Computed values

HISS run on Sc2AuAg3 (space group P4mm), Zr_Sc defect (next to 9 Ag and 1 Au), on 1 of 8 sublattice sites finished: mean density of states in a window of roughly ±0.4 eV centred on EF = 0.278 states/eV per atom
r2SCAN+SOC run on Sc5SeS5 (space group C2/m), (100) face, 16.4 Å thick (remark: doubtful: it includes the strain energy of another functional's geometry) finished: surface formation energy = 1.5 J/m²
r2SCAN meta-GGA run on Ti4CO5 (space group P-1), V_O^0 defect (site 3 of 3), 30 atoms per supercell finished: mean radial displacement of the defect's first coordination shell (positive outward) = 0.086 angstrom, largest host-atom relaxation distance = 0.107 angstrom
HISS run on Pb3SeTe2 (space group C2/c), (010) surface, 13.4 Å film (remark: doubtful: it includes the strain energy of another functional's geometry) finished: surface formation energy = 0.3 J/m²
WC run on AgGeSiP3 (space group Cm), (010) face, 5.6 Å thick finished: mean density of states in a window of roughly ±0.2 eV centred on EF = 0.387 states/eV per atom
r2SCAN+D3(BJ) run on Bi2SSeTe (space group Pm) finished: computed band gap Eg = 0.6 eV
GGA-PBEsol run on rock-salt HfN (space group Fm-3m), Sb substituting for Hf, 1 in 27 finished: energy of substitution = 7.2 eV
HSE06 hybrid DFT run on K2CaSn2S4 (space group C2/m), (010) surface, 4.0 Å film finished: computed minimum direct band gap = 2.188 eV
HSE06 hybrid DFT run on Y3CoAl3Sn2 (space group P-62m), (10-10) surface, 6.2 Å film (remark: doubtful: it includes the strain energy of another functional's geometry) finished: surface formation energy = 1.1 J/m²
MACE-MPA-0 (machine-learned potential) run on TiMn2Ga3 (space group Cmmm), (100) surface, 5.7 Å film finished: surface formation energy = 1.4 J/m²
r2SCAN+D3(BJ)+SOC run on ordered TiGe0.5Si1.5 (space group Pmm2) finished: mean density of states in a window of roughly ±0.2 eV centred on EF = 0.421 states/eV per atom
r2SCAN meta-GGA run on Au (space group Im-3m), (311) face, 6.4 Å thick finished: work function Φ = 5.1 eV [observed: Au (Fm-3m): work function = 5.31 eV (photoelectric)]
r2SCAN+rVV10 run on ZrCuSiP (space group P4/nmm) (remark: doubtful) finished: mean density of states in a window of roughly ±0.4 eV centred on EF = 0.153 states/eV per atom
GGA-PBEsol run on Sn2Se3 (space group Pnma), (001) face, 21.4 Å thick finished: E_vac − E_CBM = 4.6 eV
r2SCAN+D3(BJ)-ATM run on HfTaPd6 (space group P63/mmc), V_Ta^0 defect, 48-site supercell, all Δμ = 0 relative to the elemental phases finished: formation enthalpy = 1.3 eV
GGA-PBEsol run on CoAgAl2 (space group Fm-3m), Co_Ag^0 defect, 32-site supercell, all Δμ = 0 relative to the elemental phases finished: formation enthalpy = -1.5 eV
r2SCAN+rVV10 run on chalcopyrite CdSiP2, Mn_Si defect, on 1 of 10 sublattice sites finished: net spin magnetic moment per cell = 3 μ_B, largest local spin magnetic moment μ_spin = 3.224 μ_B
GGA-PBEsol run on ScHfAg (space group Pnma), (010) surface, 9.5 Å film finished: surface formation energy = 1.7 J/m²
GGA-PBEsol run on RbMgRhCl6 (space group P312) finished: C33 = 23.54 GPa, C44 = 7.09 GPa, Hill-averaged Poisson ratio = 0.304, longitudinal sound velocity vl (polycrystalline) = 3.351 km/s, transverse elastic wave velocity in the polycrystal = 1.779 km/s, ΘD (elastic) = 195.8 K
HSE06 hybrid DFT run on Ga4N2PAs (space group Cm), As_i^0 defect, 32 atoms per supercell finished: mean density of states in a window of roughly ±0.4 eV centred on EF = 0.133 states/eV per atom
MS-B86bl run on Sr2Ca2MgAg (space group P-1) (remark: doubtful: it includes the strain energy of another functional's geometry) finished: formation energy per atom = -0.1 eV atom⁻¹
optB88-vdW run on BaMg4In8 (space group C2/m), H_i^0 defect, 26 atoms per supercell finished: mean density of states in a window of roughly ±0.4 eV centred on EF = 0.379 states/eV per atom
PBEsol+DMFT run on CuFeSb (space group P4/nmm) finished: largest screened d-shell local moment in the paramagnetic phase = 1.906 μ_B, instantaneous d-shell moment (maximum over sites) = 2.367 μ_B, quasiparticle mass enhancement = 4.672
HSE06 hybrid DFT run on MnNiGe (space group Cmcm) finished: computed band gap Eg = 0.0 eV
r2SCAN meta-GGA run on Nb5C4N (space group R-3m), Se_N defect, on 1 of 4 sublattice sites finished: unit cell dimension a = 3.184 angstrom, c-axis lattice parameter = 39.48 angstrom, ⟨d⟩ from the doped site to its 6 NNs = 2.553 angstrom, atomic volume change ΔΩ/Ω0 = 3.458 %
r2SCAN meta-GGA run on CoPSe (space group Pca21), (100) face, 11.0 Å thick finished: valence band maximum below the vacuum level = 5.2 eV
r2SCAN meta-GGA run on Zn4AlIn3N4O4 (space group P1) finished: average volume per atom = 13 A^3/atom
r2SCAN meta-GGA run on AgCuGa4 (space group P4/mmm), Mg_Ag defect, on 1 of 4 sublattice sites finished: unit cell dimension a = 4.071 angstrom, c-axis lattice parameter = 6.438 angstrom, ⟨d⟩ from the doped site to its 8 NNs = 2.768 angstrom, atomic volume change ΔΩ/Ω0 = 1.703 %
PET-OMat-S (machine-learned potential) run on Ru4FeIr4 (space group I4/mmm), (101) face, 10.2 Å thick finished: surface formation energy = 3.0 J/m²
rev-vdW-DF2 run on ZrPt2S2Te4 (space group P3m1), Te_Zr^0 defect, 36-site supercell, all Δμ = 0 relative to the elemental phases finished: formation enthalpy = 3.8 eV
GGA-PBEsol run on LaPdAuSn2 (space group P4/nmm), Sn_Pd^0 defect, 30 atoms per supercell finished: mean density of states in a window of roughly ±0.4 eV centred on EF = 0.399 states/eV per atom
r2SCAN meta-GGA run on MgZn2WN4 (space group I-42m), (100) face, 9.4 Å thick finished: surface formation energy = 2.4 J/m²